Computed values

Fe₃NiSi₄ in R3, No. 146, dilute Ge dopant by r²SCAN → solution energy of Ge on the Si site 0.61 eV, Si-site substitutional solution enthalpy of Ge at solute saturation 0.61 eV, Ge_Si defect relaxation volume ΔV_rel 2.8 Å³